Q: What does DFT-HSE06 give for V_O near the a-HfO2/a-InGaZn4O7 interface (z = 6.7 Å into amorphous InGaZn4O7, with z = 0 at interface 1) (remark: one site in one model; one charge is only metastable; the glass itself may hold the carrier; a lower structure may be missing; this method missed its lab check)?
A: The transition level above valence band of amorphous InGaZn4O7 (+2/0) is 2.95 eV.